Calculated properties

Compound & Space group & Method & Result \\
\hline
orthorhombic ordered Cs$_{0.25}$Rb$_{0.75}$Cl & Cmmm & HSE06 & calculated least direct gap 6.27 eV; calculated band gap with spin-orbit coupling 6.22 eV \\
CuNiMnO4 & Imma & r2SCAN+U & largest spin moment within a sphere 2.66 μB \\